{"compound": "NH2⁻ formation from HfCl3(NH2) by gas-phase DEA with loss of neutral HfCl3", "method": "PBE0-D3(BJ)//ωB97X-D3(BJ)", "remark": "not checked against measurements", "thermochemical threshold energy at 0 K [eV]": 4.00}
{"compound": "beta-N4Si3", "system": "antisite Si on the N sublattice, N site with Si coordination number 3 and average bond distance 1.73 Å, supercell moment 1 μB for charge 0, 0 μB for charge -1, metastable atomic arrangement for charge -1", "method": "DFT (r2SCAN)", "remark": "one charge is never the lowest (negative U); this method missed its lab check", "transition level above valence band (0/-1) [eV]": 3.59, "transition level below conduction band (0/-1) [eV]": 1.40}
{"compound": "the gas-phase dissociative electron attachment e⁻ + TiF4(NCMe) → TiF4⁻ + MeCN", "system": "NCMe: acetonitrile", "method": "ωB97M-V//ωB97X-D3(BJ)", "remark": "not checked against measurements", "thermochemical threshold energy at 0 K [eV]": -1.24}
{"compound": "clean (111) surface of copper", "system": "HfCl4 adsorbed on a full inhibitor layer of methanesulfonic acid (bound by MeSO3H → CH3SO3* + ½ H2; 5.4 per nm²), less one molecule per cell,, supercell area of 1.48 nm²", "method": "r2SCAN+rVV10", "remark": "the inhibitors move aside, over an unknown barrier; the reference layer relaxed to a lower form", "shortest distance from the molecule's Cl to the surface's Cu [Å]": 2.43, "shortest distance from the molecule's Hf to an inhibitor's O [Å]": 2.10, "height of the precursor's Hf above the undisturbed layer's top heavy atom [Å]": 0.2, "net Bader charge of the adsorbed molecule [e]": 0.02}
{"compound": "Si on S's site in free-standing monolayer 1T-HfS2", "method": "r2SCAN+rVV10", "remark": "such values missed their lab check", "transition level above valence band (+2/0) [eV]": 1.13, "transition level below conduction band (+2/0) [eV]": 0.49, "transition level relative to the vacuum level (+2/0) [eV]": -5.57}
{"compound": "CH adlayer on the Si/Ti-terminated Ti5Si3(0001) surface", "system": "A = 1.44 nm²", "method": "r2SCAN+rVV10//rev-vdW-DF2", "remark": "not checked against measurements; run without spin, with rev-vdW-DF2's change with spin added", "mean formation energy per adsorbate (2.1 per nm², against CH4(g) and H2(g)) [eV]": 0.34}
{"compound": "gas-phase electron-impact dissociative ionization e + C2H3F → C2H3⁺ + F + 2e", "system": "parent molecule: fluoroethylene", "method": "PBE0-D3(BJ)//ωB97X-D3(BJ)", "thermochemical threshold energy at 0 K [eV]": 13.94}
{"compound": "pristine MgO(100)", "system": "etch step CH3F(g) → CH3 (on 1 O) + F (on 1 Mg) (CH3F breaking its C-F bond), in-plane cell area of 1.41 nm²", "method": "HSE06-D3(BJ)//r2SCAN+rVV10", "remark": "not checked against measurements", "adsorption energy before reaction (negative if bound) [eV]": -0.39, "reaction energy (from the separated reactants to the product) [eV]": -0.36}
{"compound": "gas-phase dissociation BF3(NCMe)⁺ (in loosely held pieces) → BF2(NCMe) + F⁺", "system": "NCMe: acetonitrile", "method": "ωB97M-V//ωB97X-D3(BJ)", "remark": "not checked against measurements", "dissociation energy at 0 K [eV]": 11.41}
{"compound": "diamond (C)", "system": "Cu on a lattice site, spin-polarized, total moment 3 μB at charge state 0 and 2 μB at charge state -1", "method": "hybrid DFT (HSE06)", "mass-weighted displacement ΔQ between the charge states (0/-1) [amu^½ Å]": 0.86, "largest displacement of an atom between the charge states (0/-1) [Å]": 0.09}
{"compound": "cyclo[C(CH2CH3)(O)CCCCH] adsorbed on Ru(10-15)", "method": "rev-vdW-DF2", "remark": "this method missed its lab check", "formation energy (against CH4(g), H2O(g) and H2(g)) [eV]": 6.56}
{"compound": "reaction SiH2F-SiH3 + F⁻ (Si-Si cleavage, aqueous, Si cluster model)", "system": "explicit solvation by 3 further H2O, 1 mol dm⁻³ etchant, by an associative mechanism", "method": "LC-ωPBE-D3(BJ)/SMD//B3LYP-D4", "remark": "this method missed its lab check", "Gibbs energy of the product complex relative to the separated reactants (25 °C) [kJ/mol]": -90.8}
{"compound": "Σ25 (430)[001] symmetric tilt grain boundary in fluorite CoSi2", "method": "DFT (r2SCAN)", "remark": "not checked against measurements; a lower structure may exist; may depend on the cell's size", "grain boundary energy [J/m²]": 0.959, "excess volume per area [Å]": -0.07}
{"compound": "gas-phase dissociative ionization e⁻ + GaCl2(NMe3) → GaCl(NMe3) + Cl⁺ + 2 e⁻", "method": "PBE0-D3(BJ)//ωB97X-D3(BJ)", "remark": "not checked against measurements", "thermochemical threshold energy at 0 K [eV]": 15.68}
{"compound": "InGaZnO4 in a low-density amorphous state at 5.24 g/cm³", "system": "In atom (bonded to 5 O; 2.72 Å from the defect) at an O vacancy holding two H (charge +2; as one H on metal and a hydroxyl; the missing O was bonded to 2 In and 2 Zn; nearest metals Zn at 1.9 Å, Zn at 2.0 Å, In at 2.3 Å, In at 2.7 Å and Ga at 3.5 Å)", "method": "DFT (r2SCAN)", "remark": "not checked against measurements; a learned potential made the glass; without the cell's charged background, about 0.2 eV higher per unit of positive charge; with the core hole its sign may differ", "initial-state In 1s binding-energy shift (relative to its element's mean in the defect-free film) [eV]": 0.29, "initial-state In 1s binding-energy shift (relative to the same atom without the defect) [eV]": -0.24}
{"compound": "H-terminated Si(001)-(2×1) except at the reaction site", "system": "reaction Si3H8(g) → Si2H5* + SiH3* (dissociative adsorption) at the two atoms of one dimer (bare Si and bare Si), surface supercell of 2.36 nm²", "method": "r2SCAN+rVV10", "remark": "not checked against measurements", "adsorption energy before reaction (negative if bound) [eV]": -0.60, "reaction energy (from the separated reactants to the product) [eV]": -2.77}
{"compound": "gas-phase electron-impact dissociative ionization e + IrCl3(NH2) → IrCl3⁺ + NH2 + 2e", "method": "r2SCAN-D4//ωB97X-D3(BJ)", "remark": "not checked against measurements; a ground state's spin is unsure", "thermochemical threshold energy at 0 K [eV]": 11.87}
{"compound": "surface reaction CH3N* → CH3* + N* on the Ni-terminated δ-Ni2Si(100) surface (axes b < a < c)", "method": "RPBE//rev-vdW-DF2", "remark": "not checked against measurements", "reaction energy (each species adsorbed separately) [eV]": 0.55}
{"compound": "α-cristobalite SiO2(101) surface with 4.9 single silanol groups per nm²", "system": "C atom (in C8H24N4Ta; bonded to 3 H and N; one of 8 alike) of the adsorbed product of the step O-H* + Ta(NMe2)5 → O-Ta(NMe2)4* + HNMe2, adsorption density 0.61 nm⁻²", "method": "r2SCAN on r2SCAN+rVV10 geometries", "remark": "the product may have lower forms", "Bader charge of C (ground state) [e]": 0.34, "Bader charge of C (with the core hole, counting its charge) [e]": -0.73, "adsorbate's gain of Bader electrons with the core hole (which overstates the charge transfer)": 0.08, "range of the initial-state C 1s shifts over the like atoms (highest less lowest) [eV]": 0.47}
{"compound": "short-circuited Pt(001)/PbTiO3(001)/Pt(001) capacitor with a tetragonal P4mm film", "system": "17 cation planes thick, ending in TiO2, fcc Pt strained to fit the film, abrupt single-domain model, with Hf in place of all the outermost cations at its top interface", "method": "TASK on r2SCAN+rVV10 geometries", "remark": "not checked against measurements", "difference between the polarities in the two interfaces' mean electron barrier (polarized up minus down) [eV]": 0.92}
{"compound": "the reaction CH3F* → CH3* + F* on Mo(110)", "method": "rev-vdW-DF2", "remark": "not checked against measurements", "reaction energy (each species adsorbed separately) [eV]": -2.29}
{"compound": "amorphous multicomponent oxide with In, Ga and Zn cations in a mole ratio of 10:1:1", "system": "Zn atom (bonded to 4 O; 3.41 Å from the defect) at an O vacancy (charge +2; the missing O was bonded to 4 In; nearest metals In at 2.1 Å, In at 2.4 Å, In at 2.6 Å, In at 2.6 Å and Zn at 3.4 Å)", "method": "DFT (r2SCAN)", "remark": "such values missed their lab check; a learned potential made the glass; the sign means little, as η is near 1", "quadrupole coupling C_Q of ⁶⁷Zn [MHz]": -25.2, "field-gradient asymmetry η": 0.94}
{"compound": "M-phase (P21/c) Hf0.5Zr0.5O2 (100) film with 6 layers of metal ions and vacuum on both sides", "system": "Hf and Zr ordered on alternate planes, each surface having 1 × (2 N in place of 3 O) per 27 Å²", "method": "r2SCAN+rVV10", "remark": "not checked against measurements; the k-mesh can miss a band edge", "ionisation energy (mean of both faces) [eV]": 5.64, "electron affinity (mean of both faces) [eV]": 2.66, "calculated band gap (counting any surface states) [eV]": 2.98}
{"compound": "Al-doped Si3Ge (P-4m2, 3.12% of Ge sites substituted, 3.8×10²⁰ cm⁻³)", "system": "ordered alloy, periodic dopants in charge state q = 0, undoped lattice parameters from r2SCAN, w/o SOC", "method": "DFT (r2SCAN)", "remark": "not checked against measurements", "energy of the conduction valley at 0.33 of the way from Γ to Z relative to the band edge (undoped host) [eV]": 0.189, "change on doping in the energy of the conduction valley at 0.33 of the way from Γ to Z relative to the band edge [eV]": -0.009}
{"compound": "a-Al2O3 slab with 7.2 surface OH per nm²", "system": "reaction OH* + phenol → OPh* + H2O, in-plane cell area 1.11 nm², pressure of the gas 10 Pa", "method": "transition-state theory on HSE06-D3(BJ)//r2SCAN+rVV10", "remark": "r2SCAN+rVV10 missed its lab check on sticking probabilities; includes a surface proton's move; one patch of a glass that a learned potential made; other bonds change too; the slab has a lower form", "log10 of the net rate per site in s⁻¹, ignoring competing reactions (150 °C)": 1.9, "log10 of the net rate per site in s⁻¹, ignoring competing reactions (250 °C)": 3.1, "log10 of the net rate per site in s⁻¹, ignoring competing reactions (350 °C)": 2.4, "log10 of the net rate per site in s⁻¹, ignoring competing reactions (450 °C)": 1.9}
{"compound": "pristine tungsten (100) surface", "system": "one impact of a neutral 15 eV He atom, target at 0 K, bombarded at normal incidence, line of incidence 1.87 Å from W in the surface plane and 0.60 Å from W 1.5 Å beneath it, depth zero at the highest host atom, negative on the vacuum side", "method": "r2SCAN molecular dynamics", "remark": "one trajectory, not a mean", "depth of the projectile (at 15.4 fs) [Å]": 0.57, "depth of the projectile (at 18 fs) [Å]": 0.62, "depth of the projectile (at 24.5 fs) [Å]": 0.29, "depth of the projectile (at 30.6 fs) [Å]": -0.72, "depth of the projectile (at 38.5 fs) [Å]": -2.40, "depth of the projectile (at 43.5 fs) [Å]": -3.54}
{"compound": "polar orthorhombic (Pca21) Hf0.5Zr0.5O2 with Ge on 6.25% of the cation sites", "system": "(001) film with ε_xx = ε_yy = -1% in the film plane, one Hf15Zr15Ge2O64 SQS supercell, homogeneous reversal, former spacer layers carrying the polarization afterwards and former polar layers acting as spacers", "method": "HSE06 on r2SCAN+rVV10 geometries", "remark": "not checked against measurements", "switching barrier [meV per formula unit]": 33.9}
{"compound": "Lu-doped polar orthorhombic Hf0.5Zr0.5O2 (Pca2₁) with Lu on 18.8% of cation sites and charge-compensating vacancies on 4.69% of O sites", "system": "mechanically free, single Hf13Zr13Lu6O61 SQS, monodomain, long axis as 1, polarization as 3, sign of P taken from the fluorite reference", "method": "DFT (PBEsol)", "remark": "not checked against measurements; the polar phase is strongly distorted", "elastic constant C44 [GPa]": 66, "elastic constant C55 [GPa]": 60, "elastic constant C66 [GPa]": 83}
{"compound": "3C-SiC (F-43m) with Bi on 6.25% of the Si sites (3.0×10²¹ cm⁻³)", "system": "periodic array of neutral dopants, at the undoped r2SCAN lattice, no spin-orbit coupling", "method": "HSE06 on r2SCAN geometries", "remark": "this method missed its lab check", "calculated change in the band gap on doping (between the host-like band edges) [eV]": -0.042}
{"compound": "the gas-phase dissociative electron attachment e⁻ + TaEtCl4 → TaCl4⁻ + C2H5", "method": "PBE0-D3(BJ)//ωB97X-D3(BJ)", "remark": "not checked against measurements; a ground state's spin is unsure", "thermochemical threshold energy at 0 K [eV]": 0.38}
{"compound": "a-Ga-Zn-O (cation ratio Ga:Zn = 1:1)", "system": "Zn atom (neighbours O at 1.90, 1.91, 1.91 and 2.35 Å; nearest metal Ga at 2.87 Å; 2.34 Å from the defect) at interstitial H (charge +1; as a hydroxyl; nearest metals Zn at 2.3 Å, Zn at 2.4 Å, Zn at 2.5 Å, Zn at 2.8 Å and Zn at 3.2 Å)", "method": "DFT (r2SCAN)", "remark": "such values missed their lab check; a learned potential made the glass", "quadrupole coupling C_Q of ⁶⁷Zn [MHz]": 42.0, "field-gradient asymmetry η": 0.22}
{"compound": "Al3N4Y", "space_group": "No. 8", "system": "Mg interstitial, atomically ordered alloy", "method": "hybrid DFT (HSE06)", "distance from the Mg atom to its nearest neighbour, N (charge +2) [Å]": 2.10, "distance from the Mg atom to its nearest neighbour, N (charge 0) [Å]": 2.09}